Simulation summary

According to HSE06 on r²SCAN geometries, an In atom (bonded to 5 O; 3.55 Å from the defect) at interstitial H (charge -1; as H on metal; nearest metals Zn at 1.7 Å, In at 1.8 Å, Ga at 2.9 Å, Zn at 3.0 Å and In at 3.2 Å) in a-InGaZnO4 (remark: such values missed their lab check, which had only other elements; a learned potential made the glass; usually not the lowest form at this charge; includes a lasting rearrangement of the glass) has a ¹¹⁵In C_Q of 261 MHz.